First-principles data

Calculations on a surface Ir atom (bonded to 9 Ir, and to F of the adsorbate; 1.3 Å below the adsorbate-free surface's top heavy atom) beside intact adsorbed SiMe3F on (2×2) phase of fcc-site O on Ir(111) at 1/4 ML coverage (at a coverage of 0.98/nm²) with r2SCAN+rVV10 yield a smallest bonded Ir–Ir distance of 2.68 angstrom, a largest bonded Ir–Ir distance of 2.72 angstrom and a bond length between surface Ir and adsorbate F of 2.36 angstrom.